Simulation summary

HgS4SiZn (#82)
functional: r2SCAN+rVV10
volume per atom: 22.2 A^3/atom